{"formula": "α-cristobalite SiO2(101) surface with a single-silanol density of 4.9 nm⁻²", "case": "reaction O-H* + SiMe3Cl + MeNH2 → O-SiMe3* + MeNH2·HCl (first ligand exchange), surface supercell of 1.63 nm²", "xc": "HSE06-D3(BJ)//r2SCAN+rVV10", "remark": "not checked against measurements", "joint adsorption energy of the two molecules in the pre-reaction state, bound if negative [eV]": -1.47, "reaction energy after desorption of the gaseous product, relative to the separated reactants [eV]": -0.86, "ΔE_rxn from the separated reactants to the separated products, at the most favourable site found [eV]": -0.95, "reaction energy excluding product desorption (separated reactants to adsorbed products) [eV]": -2.33, "desorption energy of the volatile product [eV]": 1.46}